Calculated properties

MACE-MPA-0+D3(BJ) (machine-learned potential) run on Si3GeO8 [Cmmm] finished: lowest optical phonon at the zone centre (negative if imaginary) = 211.4 cm⁻¹
GFN1-xTB (tight binding) run on 2H-NbS₂, at 4 GPa finished: lowest optical phonon at the zone centre (negative if imaginary) = -49.54 cm⁻¹